First-principles data

Formula	Symmetry	System	Method	Remark	EA [eV]
YCu<sub>2</sub>O<sub>4</sub>(111) surface	C2/c, #15	O termination above Cu, from the bulk band edges	r²SCAN	-	5.29
Pb<sub>5</sub>ZrTi<sub>4</sub>O<sub>15</sub>(130) surface	Cmm2, #35	PbO termination above O, from the bulk band edges	r²SCAN	-	3.23
L21 Ru<sub>2</sub>CrGe(111) surface	-	a half-occupied layer of Ge termination above Ru, from the bulk band edges	r²SCAN	-	4.02
Ca<sub>2</sub>YW<sub>2</sub>O<sub>8</sub>(AsO<sub>4</sub>)	I4<sub>1</sub>/a, #88	(103) face, Ca<sub>2</sub>YO<sub>2</sub> termination above O, from the bulk band edges	r²SCAN	-	2.03
Cd<sub>2</sub>Ge<sub>2</sub>AsP<sub>3</sub>(001) surface	C2, #5	a half-occupied layer of As termination above Cd, from the bulk band edges	HSE	-	3.52
CsTbP<sub>4</sub>O<sub>12</sub>(100) surface	P2<sub>1</sub>, #4	O termination above O and P, from the bulk band edges	HSE	4f levels left out	2.17
CsDyCdTe<sub>3</sub>(021) surface	Cmcm, #63	a half-occupied layer of Dy termination above Te, from the bulk band edges	r2SCAN+rVV10	4f levels left out	2.23
Cu2Ga2Se3S	C2	(11-1) surface, ending in GaSe2 over Cu, from the bulk band edges	r²SCAN	-	4.38
LaSiO<sub>3</sub>F(10-12) surface	P-62c, #190	F termination above SiO<sub>2</sub>, from the bulk band edges	r²SCAN	-	1.80
VOCl(001) surface	Pmmn, #59	Cl termination above V, from the bulk band edges	r2SCAN+U+rVV10	-	5.08
RuIn3	P42/mnm	(001) surface, ending in half a plane of In over In, from the bulk band edges	HSE	-	3.42
Hf(SeO<sub>3</sub>)<sub>2</sub>(10-2) surface	P2<sub>1</sub>/c, #14	O termination above O and O, from the bulk band edges	HSE	-	3.29
KBiP2S6	P21	(100) surface, ending in S over S, from the bulk band edges	r²SCAN	-	3.62
BOS(01-1) surface	P1, #1	2 S termination above 2 B, from the bulk band edges	HSE	-	3.95
stannite Cu<sub>2</sub>CdGeS<sub>4</sub>(103) surface	-	S termination above Ge, from the bulk band edges	r²SCAN	-	4.57
Sb<sub>3</sub>AsS<sub>6</sub>(010) surface	Pmc2<sub>1</sub>, #26	S termination above Sb, S, S and Sb, from the bulk band edges	r2SCAN+rVV10	-	4.89
Ba<sub>3</sub>Si<sub>2</sub>B<sub>6</sub>O<sub>16</sub>(011) surface	P-1, #2	a half-occupied layer of Ba termination above B, from the bulk band edges	r²SCAN	-	-1.08
Zr<sub>2</sub>O(AsO<sub>4</sub>)<sub>2</sub>(20-1) surface	C2/m, #12	O termination above O and As, from the bulk band edges	HSE	-	2.88
Ba<sub>6</sub>Te<sub>2</sub>Se<sub>3</sub>S(11-2) surface	C2/m, #12	Ba<sub>6</sub>Te<sub>2</sub>Se<sub>3</sub>S termination above Ba<sub>6</sub>Te<sub>2</sub>Se<sub>3</sub>S, from the bulk band edges	r2SCAN+rVV10	-	2.47
Gd<sub>3</sub>(BO<sub>3</sub>)S<sub>3</sub>(011) surface	P-1, #2	S termination above O, from the bulk band edges	HSE	-	3.68
Mg<sub>4</sub>Te<sub>3</sub>S(110) surface	Pmn2<sub>1</sub>, #31	Te termination above Mg and Te, from the bulk band edges	r2SCAN+rVV10	-	3.22
BiCuO<sub>2</sub>(111) surface	C2/m, #12	O termination above O and Bi<sub>2</sub>Cu<sub>2</sub>, from the bulk band edges	r²SCAN	-	3.56
SnSe5	C2/m	(40-1) surface, ending in Se over Se, Sn and Se, from the bulk band edges	HSE	-	5.53
Gd<sub>3</sub>GaO<sub>6</sub>(010) surface	Cmc2<sub>1</sub>, #36	2 O termination above O and 3 Gd, from the bulk band edges	HSE	-	1.50
Ga3AlO6	P-1	(011) surface, ending in Ga over O, from the bulk band edges	r²SCAN	-	4.72
fergusonite GdNbO<sub>4</sub>(110) surface	-	GdO termination above O, from the bulk band edges	HSE	-	1.01
NbV<sub>3</sub>O<sub>10</sub>(102) surface	P-4m2, #115	O (out of VO) termination above O (out of NbO<sub>3</sub>), a half-occupied layer of O, VO<sub>2</sub> (out of VO<sub>3</sub>), V and VO, from the bulk band edges	HSE	-	6.09
ScGaO<sub>3</sub>(110) surface	C2/c, #15	O termination above Sc, from the bulk band edges	HSE	-	2.49
AgMg<sub>2</sub>InS<sub>4</sub>(001) surface	I-42m, #121	a half-occupied layer of AgIn termination above 2 S, from the bulk band edges	HSE	-	4.68
Zr<sub>3</sub>(AsO<sub>4</sub>)<sub>4</sub>(O<sub>2</sub>)<sub>2</sub>(1-11) surface	P-1, #2	O (out of 3 O) termination above 2 O (out of 3 O) and O, from the bulk band edges	r²SCAN	-	5.80
Na2CuF4	P21/c	(10-2) surface, ending in Na over F, from the bulk band edges	r²SCAN	-	3.57
α-Ca(BH<sub>4</sub>)<sub>2</sub>(011) surface	Fddd, #70	B termination above 3 H, from the bulk band edges	r²SCAN	-	2.99